{"formula": "non-crystalline Ga2O3", "case": "Ga atom (bonded to 4 O; to 5 O without the defect; 2.61 Å from the defect) at an O vacancy (charge +2; the missing O was bonded to 3 Ga; nearest metals Ga at 2.6 Å, Ga at 2.8 Å, Ga at 2.8 Å, Ga at 3.0 Å and Ga at 3.2 Å)", "xc": "HSE06 on r2SCAN geometries", "remark": "such values missed their lab check; a learned potential made the glass", "quadrupole coupling C_Q of ⁷¹Ga [MHz]": 12.5}
{"formula": "amorphous GaZnO_x (Ga/Zn = 1/1)", "case": "Ga atom (bonded to 5 O; 2.44 Å from the defect) at interstitial H (charge -1; as H on metal; nearest metals Zn at 1.6 Å, Ga at 2.2 Å, Ga at 2.4 Å, Ga at 2.9 Å and Ga at 3.0 Å)", "xc": "LAK on r2SCAN geometries", "remark": "such values missed their lab check; a learned potential made the glass; usually not the lowest form at this charge", "quadrupole coupling C_Q of ⁷¹Ga [MHz]": 21.8}
{"formula": "amorphous Ga-Zn oxide (Ga:Zn = 2:1)", "case": "Ga atom (bonded to 4 O; 2.52 Å from the defect) at interstitial H (charge -1; as a hydroxyl; nearest metals Ga at 2.5 Å, Ga at 2.5 Å, Zn at 2.9 Å, Ga at 3.0 Å and Ga at 3.2 Å)", "xc": "HSE06 on r2SCAN geometries", "remark": "such values missed their lab check; a learned potential made the glass; metals trap two of the electrons, and in HSE06 such forms are almost never as stable as charge +1; includes a lasting rearrangement of the glass; the sign means little, as η is near 1", "quadrupole coupling C_Q of ⁷¹Ga [MHz]": 15.0}
{"formula": "non-crystalline InGaZnO4", "case": "Ga atom (bonded to 4 O; 3.27 Å from the defect) at an O vacancy holding two H (charge 0; as two H on metals; the missing O was bonded to 1 In, 1 Ga and 1 Zn; nearest metals Ga at 1.8 Å, Zn at 2.2 Å, In at 2.3 Å, Zn at 2.8 Å and Ga at 3.6 Å)", "xc": "LAK on r2SCAN geometries", "remark": "such values missed their lab check; a learned potential made the glass; includes a lasting rearrangement of the glass", "quadrupole coupling C_Q of ⁷¹Ga [MHz]": -5.6}